formula	symmetry	theory	ρλ product along the least favorable axis [×10⁻¹⁶ Ω m²]
intermetallic Cu₂Ga	Pnma	r2SCAN	9.02